When Mn₃SnO₈ (space group P2, monoclinic) is calculated with r2SCAN+U, the ΔHf is -1.81 eV per atom.